Computed values

CoLa$_{8}$Pd$_{3}$ (space group R-3m, #166)
functional: WC
remark: doubtful: it includes the strain energy of another functional's geometry
alloy formation enthalpy from the R-3m parent compounds La$_{2}$Pd and La$_{2}$Co: -8.727 meV/atom